When an O atom (bonded to 2 In, 1 Ga and 1 Zn; 2.58 Å from the defect) at an O vacancy (charge +2; the missing O was bonded to 1 In, 2 Ga and 1 Zn; nearest metals Ga at 2.3 Å, In at 2.4 Å, Ga at 2.5 Å, Ga at 2.8 Å and Zn at 2.9 Å) in glassy InGaZnO4 is calculated with r2SCAN (remark: not checked against measurements; a learned potential made the glass; without the cell's charged background, about 0.2 eV higher per unit of positive charge; with the core hole its sign may differ), the initial-state O 1s binding-energy shift (relative to its element's mean in the defect-free film) is 0.55 eV and the initial-state O 1s binding-energy shift (relative to the same atom without the defect) is 0.75 eV.